Within LAK ΔSCF on r2SCAN geometries, an O atom (bonded to 3 Hf at 2.03 to 2.16 Å; 0.5 Å from the defect's centre; 3.7 Å into the monoclinic HfO2(010) from the electrode's outer plane) at an O vacancy (4.1 Å into the monoclinic HfO2(010) from the electrode's outer plane) in a stack of monoclinic HfO2(010) between Pt(111) electrodes (remark: atoms' shifts narrowly missed their lab check; one small model of the interface; atoms move off their sites; the defect has rebonded away from its first site; the shift's zero is unsure by a few tenths of an eV) is found to have an O 1s binding energy shift referenced to the average in defect-free monoclinic HfO2(010) at 3–5.5 Å from the metal of 0.10 eV.

An ordered alloy with Zr on 1 of 8 Ti sites in TiN [Fm-3m] (neutral Ti7ZrN8 cell of symmetry Fm-3m, in tension along [100], other stresses relaxed) was studied in r²SCAN, where its volume change at 1% tensile strain equals 0.6 %, its volume change at 2.5% tensile strain equals 1.6 %, its volume change at 5% tensile strain equals 3.3 %, its volume change at 7.5% tensile strain equals 5.0 %, its volume change at 10% tensile strain equals 6.8 % and its volume change at 12.5% tensile strain equals 8.5 %.

Within r²SCAN, a suspended (111)-oriented film, 1.24 nm in thickness, of copper (Cu) [Fm-3m] (6 atomic layers, with 9 Cl atoms/nm² adsorbed in an ordered layer on the top face) is found to have a DOS(EF) normalised by the number of atoms in the conductor of 0.318 states/(eV atom).

the insertion reaction SiH3N(CH3)2 + SiHCl → CH3N(CH3)SiH2SiH2Cl in the gas phase was studied in ωB97X-D3(BJ), where its Hirshfeld charge on the less positive Si at the reaction site in the product equals 0.22 e and its Hirshfeld charge on the more positive Si at the reaction site in the product equals 0.27 e.

Ta incorporated on the Ti sublattice in rutile titanium dioxide (charge 0, spin 1/2, about C2v symmetry, nucleus: O with 3 Ti at 1.86 to 2.03 Å, 2.03 Å from the atom with the most spin, mean of 2 alike, the lower in isotropic coupling's size of 2 such) was studied in r2SCAN on HSE06 geometries (remark: the defect's images may have set the spin's place; in a test radical the isotropic part was over 25% off the all-electron value), where its ¹⁷O isotropic hyperfine coupling constant equals 3.80 MHz and its A_dip(¹⁷O) (A∥ = A_iso + 2A_dip) equals -1.91 MHz.

The band of the bend of CH bonded to two C (mixed with the C-C stretch of CH bonded to two C; bend of CH bonded to two C and Ru; the highest in wavenumber of 6 such; one mode per cell) at the reacting site after the step RuCp2 → Ru(C5H5)* + C5H5* on Al(111) (clean) (1.1 nm² cell) was studied in GGA-PBEsol (remark: such values missed their lab check in r2SCAN+rVV10; the product may have lower forms), where its vibrational frequency in the harmonic approximation equals 1396 cm^-1.

the loss of one H atom from adsorbed Pt(CH3)2(CO)2 to the Pt(111) surface, leaving Pt(CH2)(CH3)(CO)2* and H* was studied in harmonic transition-state theory on rev-vdW-DF2 (remark: this method missed its lab check on barriers; a bond is so stretched that an adsorbate may be little more than its pieces; a ligand is bound by another atom than usual), where its log10 of the site-normalized backward rate constant in s⁻¹ at unit coverages, 300 °C equals 3.0.

Within r2SCAN+rVV10 on rescaled rev-vdW-DF2 geometries, substitutional Sc at a site 0.7 Å below the Ru(10-10) surface (remark: the same calculation in rev-vdW-DF2 missed its lab check on pure metals) is found to have a substitution energy of Sc for Ru relative to bulk Sc and bulk Ru of -1.47 eV and a segregation energy E_seg with respect to the same type of site at a depth of 4.6 Å (negative if this site is favoured) of -1.15 eV.

Within G0W0@ωB97X-D3(BJ)//ωB97X-D3(BJ), gaseous MoCl3Br2 (name: dibromotrichloromolybdenum) (remark: not checked against measurements) is found to have a binding energy of the occupied level numbered 19 from the HOMO, degenerate sets counted once of 25.1 eV and a binding energy of the occupied level numbered 20 from the HOMO, degenerate sets counted once of 26.1 eV.

SiH3SiHSiH3 adsorbed on Co/Si-terminated CoSi(100) precovered with 1.3 iPr-amd per nm² (1.56 nm² cell, iPr-amd: N,N'-diisopropylacetamidinate) was studied in r2SCAN+rVV10//rev-vdW-DF2 (remark: the same calculation in rev-vdW-DF2 missed its lab check on clean surfaces; the slab's lower magnetic state isn't used), where its formation energy w.r.t. SiH4(g) + H2(g) equals -3.03 eV.

Within r2SCAN on r2SCAN+rVV10 geometries, a Hf atom (bonded to 4 O, and to O of the surface) of intact adsorbed Hf(OMe)4 on SiO2 (amorphous, 4.1 surface F per nm²) (coverage 0.69 per nm²) (remark: one small patch, and a learned potential made the glass; the surface is metastable, as it has a lower form; at best metastable, as a reacted form is lower) is found to have a ground-state QTAIM charge of Hf of 2.59 e, a Bader atomic charge q(Hf) in the core-hole final state, hole charge counted of 2.75 e and a ΔN_Bader of the adsorbate (core-hole state minus ground state, overestimates charge transfer) of 0.14.

Within r2SCAN-D4//rev-vdW-DF2, the sublimation Ti2(C5Me5)2F6(s) → Ti2(C5Me5)2F6(g) (molecular crystal, space group P21/c, 6 formula units per primitive cell) (remark: the same calculation in rev-vdW-DF2 missed its lab check on differences between like compounds) is found to have a static sublimation energy without vibrational contributions of 129.4 kJ mol⁻¹, a latent heat of sublimation at 298 K, estimated by subtracting 2RT from the static energy of 124.4 kJ mol⁻¹ and a D4 dispersion correction to the static sublimation energy of 77.2 kJ mol⁻¹.

Ga on Si's site next to Ga on Si's site in 4H-SiC [P63mc] (4H polytype, charge -1, spin 1/2, on the hexagonal site of Si and the hexagonal site of Si, about Cs symmetry, nucleus: C with 3 Si at 1.85 to 1.87 Å and 1 Ga at 2.03 Å, 3.14 Å from the atom with the most spin, mean of 2 alike) was studied in HSE, where its principal ¹³C hyperfine coupling constant of smallest magnitude equals 6.88 MHz, its intermediate-magnitude principal value of the ¹³C hyperfine tensor equals 7.01 MHz, its principal ¹³C hyperfine coupling constant of largest magnitude equals 45.7 MHz and its core-polarization correction to the ¹³C Fermi-contact hyperfine coupling equals -14.8 MHz.

A Ga atom (bonded to 4 O at 1.81 to 1.87 Å) (the lower in coupling of 2 such) in amorphous In-Ga-Zn-O (In:Ga:Zn = 1:3:2) (defect-free, quenched sample 8) was studied in HSE06 on r2SCAN geometries (remark: such values missed their lab check; a learned potential made the glass), where its ⁷¹Ga quadrupole coupling C_Q (eQV_zz/h) equals -15.4 MHz.

the gas-phase dissociative ionization e⁻ + Sc(iPr)Cl2 → Sc(iPr)Cl + Cl⁺ + 2 e⁻ was studied in r2SCAN-D4//ωB97X-D3(BJ) (remark: not checked against measurements), where its Eth (thermochemical, 0 K) equals 18.42 eV.

Within r²SCAN, an O atom (bonded to 3 In at 2.23 Å) in amorphous In-Ga-Zn-O (In:Ga:Zn = 4:1:1) (defect-free, quenched sample 7) (remark: such values missed their lab check; a learned potential made the glass) is found to have an electric quadrupole coupling constant C_Q of the O-17 nucleus of 3.34 MHz and a quadrupolar asymmetry of 0.86.

the aqueous cleavage of the Si-C bond of SiF3-C6H5 (a cluster model of a low-k film, as made or after a plasma) by water (3 further explicit waters, in pure water, an alternative to the lowest path found, associative path) was studied in PBE0-D3(BJ)/SMD//B3LYP-D4 (remark: this method missed its lab check), where its ΔG‡ at 25 °C (maximum rise in G from the reactants or any prior minimum) equals 116.3 kJ mol⁻¹.

Within r²SCAN, an In atom (bonded to 6 O; 3.99 Å from the defect) at interstitial H (charge +1; as a hydroxyl; nearest metals In at 2.3 Å, In at 2.5 Å, In at 2.8 Å, In at 2.8 Å and In at 2.8 Å) in In-Ga-O in the amorphous phase (In:Ga at. ratio 2:1) (remark: not checked against measurements; a learned potential made the glass; without the cell's charged background, about 0.2 eV higher per unit of positive charge; with the core hole its sign may differ) is found to have an In 1s XPS binding energy shift (initial-state approximation) referenced to the mean of all In sites in the defect-free film of -0.08 eV and a ΔEB(In 1s, initial state) with respect to the same site in the defect-free cell of 0.01 eV.

S on N's site in wurtzite AlN [P63mc] (charge +1) was studied in r2SCAN + T-matrix (remark: not checked against measurements; the defect's scattering is probably a little low; a charged defect's resonance can depend on the cell's size), where its first (lowest) phonon-scattering resonance frequency, from phase shifts, whether sharp or broad equals 5.3 THz.

the gas-phase dissociation Y(OH)(OEt)2⁺ → Y(OEt)2 + OH⁺ was studied in ωB97M-V//ωB97X-D3(BJ) (remark: not checked against measurements), where its dissociation energy at 0 K equals 9.70 eV.

the protonolysis reaction ZrH2F2(g) + H2(g) → ZrH3F(g) + HF(g) was studied in ωB97X-D3(BJ), where its ΔrS(298 K, 1 bar) equals 16.7 J/(mol K) and its ZPE contribution to the enthalpy of reaction equals 6.9 kJ mol⁻¹.

Within PBEsol ΔSCF on r2SCAN geometries, an Al atom (bonded to 8 Ti at 2.65 to 2.81 Å and 1 Y at 3.41 Å; bonded to the added Y; 0.3 Å into the electrode from the electrode's outer plane) at Y on Hf's site (2.9 Å into the monoclinic HfO2(001) from the electrode's outer plane) in a stack of monoclinic HfO2(001) slab confined between the (001) faces of two Ti3AlC electrodes (remark: atoms' shifts narrowly missed their lab check; one small model of the interface; the stack's own moments are left out) is found to have an Al 2p BE (vs. EF, calibrated to one measured line) of 71.87 eV.

Within ωB97M-V/SMD//B3LYP-D4, Si nitride Si-N bond cleavage by OH⁻ (SiF3-NHSi(NH2)3 cluster, aqueous phase) (3 further explicit waters, etchant at 1 mol/L, associative path) (remark: this method missed its lab check) is found to have a ΔG of the reactant complex vs. separated reactants (25 °C) of 19.3 kJ mol⁻¹, a free energy of TS1 (Si–O formation with H transfer) relative to the isolated reactants at 25 °C of 32.9 kJ mol⁻¹, a free-energy difference at 25 °C (first intermediate, an adduct, minus separated reactants) of -67.4 kJ mol⁻¹, a ΔG of TS2 vs. separated reactants (H transfer, 25 °C) of -3.8 kJ mol⁻¹, a Gibbs free energy change from the separated reactants to the second intermediate, an adduct, at 25 °C of -14.3 kJ mol⁻¹ and a Gibbs free energy of the third intermediate (adduct) relative to the separated reactants at 25 °C of -30.9 kJ mol⁻¹.

Within rev-vdW-DF2, an ordered monolayer of the carboxylic acid C13H10O2 (R-COOH → RCOO* + ½ H2, R = biphenyl-4-yl) on bare Ir(111) (4.49 molecules per nm², 2 per cell) (remark: not checked against measurements; a thicker slab probably binds a little more strongly) is found to have a ΔE_rxn per molecule (vs uncoated surface + gas, negative if favourable) of -1.41 eV and a reaction energy per unit area relative to the uncoated surface and gas-phase molecules (negative = favorable) of -6.3 eV/nm².

An O atom (bonded to 1 In and 2 Ga; 2.81 Å from the defect) at an O vacancy with one H 3.0 Å away (charge -1; as H on metal; the missing O was bonded to 3 Ga; the metals nearest to the vacant site are Ga at 1.4 Å, Ga at 1.7 Å, Ga at 2.2 Å, Ga at 3.5 Å and Ga at 3.5 Å) in In-Ga-O in the amorphous phase (In:Ga at. ratio 1:5) was studied in r²SCAN (remark: such values missed their lab check; a learned potential made the glass; metals trap two of the electrons, and in HSE06 such forms are almost never as stable as charge +1; includes a lasting rearrangement of the glass), where its electric quadrupole coupling constant C_Q of the O-17 nucleus equals 5.59 MHz and its quadrupolar asymmetry equals 0.33.

The complex formed by C incorporated on the O sublattice and Mg incorporated on the Ga sublattice in monoclinic gallium oxide (charge +2, spin 1/2, on the O site with 3 Ga at a mean 1.91 Å and the Ga site with 6 O at a mean 2.00 Å, about C1 symmetry) was studied in PBEsol on HSE06 geometries, where its total spin population on the C atoms equals 0.58 electrons, its total spin population on the Ga atoms equals 0.11 electrons, its total spin population on the Mg atoms equals 0.01 electrons and its total spin population on the O atoms equals 0.29 electrons.

Within HSE06 on r2SCAN geometries, a Zn atom (bonded to 4 O; 3.62 Å from the defect) at an O vacancy holding one H (charge -1; as H on metal; the missing O was bonded to 2 In and 2 Zn; nearest metals Zn at 1.8 Å, Zn at 1.9 Å, In at 2.4 Å, In at 3.1 Å and Zn at 3.5 Å) in amorphous In-Ga-Zn-O (In:Ga:Zn = 2:1:3) (remark: such values missed their lab check; a learned potential made the glass; the structure isn't a minimum in HSE06; it may ionize in a larger cell; metals trap two of the electrons, and in HSE06 such forms are almost never as stable as charge +1) is found to have a zinc-67 quadrupolar coupling C_Q of 20.4 MHz.

Within r2SCAN+rVV10, an N atom (in C4H13HfN2O; bonded to 2 C and Hf) of the adsorbed product of the step O-Hf(NMe2)3* + H2O → O-Hf(NMe2)2(OH)* + HNMe2 (earlier: Hf(NMe2)4 binds at O-H and loses NMe2 as HNMe2) on monoclinic ZrO2(-111) hydroxylated to 4.5 bridged OH groups/nm² (coverage 0.75 per nm²) (remark: the product may have lower forms) is found to have a N–C bond length of 1.45 Å, a N–Hf bond length of 2.06 Å and a height h above the top non-H atom of the adsorbate-free slab of 3.2 Å.

Within r2SCAN molecular dynamics, the recoil ejection of HfF4 from the surface of a-HfO2 carrying 6.7 OH nm⁻², 6.7 nm⁻² of which were then replaced by F (kick along the outward normal to the group HfF4 as a whole with ligands that it shared with its neighbours, which has 2 Hf-O and 3 F-Hf bonds to the surface and whose Hf lies 1.90 Å below the highest atom, 1.19 nm² cell at 0 K, one trajectory after a recoil of 11.78 eV) (remark: may be off, as the trajectory didn't conserve energy well; a learned potential made the glass) is found to have a largest slab-atom displacement at the moment the ejected HfF4 comes clear of 0.94 Å.

[Ti(C6H13NO3)(OH)2] dissolved in water (octahedral, singlet, ligand bound by 2 alcohol O, 1 alcohol OH and 1 amine N, protonated at coordinated alcohol O; ligand, in any protonation state: triethanolamine) was studied in B3LYP-D4/C-PCM with 12 explicit outer waters, where its average bond distance between Ti and the ligand's alcohol O equals 1.914 Å, its avg. d(Ti–N_amine) equals 2.301 Å, its average bond distance between Ti and the ligand's alcohol OH group equals 2.339 Å, its mean bond length ⟨Ti–OH⟩ equals 1.843 Å, its number of H-bonds donated to outer-shell waters equals 3 and its number of hydrogen bonds accepted from outer-sphere water molecules equals 5.

the reaction Al(N(CH3)2)2I* → Al(N(CH3)2)I* + N(CH3)2* on Al/Cu-terminated θ-CuAl2(101) was studied in r2SCAN+rVV10//rev-vdW-DF2 (remark: the same calculation in rev-vdW-DF2 missed its lab check), where its ETS − EIS, with the adsorbed reactant as initial state equals 0.63 eV and its transition-state energy referenced to the vapor-phase reactant equals -2.20 eV.

interstitial H near the interface of Si3N4 on the polar faces of GaN (2.7 Å into the amorphous Si3N4 from interface 1, the Ga face, (0001), of GaN against Si3N4, bonded to 1 N at charge +2, bonded to 1 Si at charge -1) was studied in HSE (remark: one site in one model; the defect moves or rebonds away from this site; this method missed its lab check), where its isotropic HFCC (14N) of the atom with the largest spin population, charge state +2 equals 26.6 MHz.